Calculated properties

- Sc3BiAs4O16 (P2): HSE06 E_form -2.0 eV atom⁻¹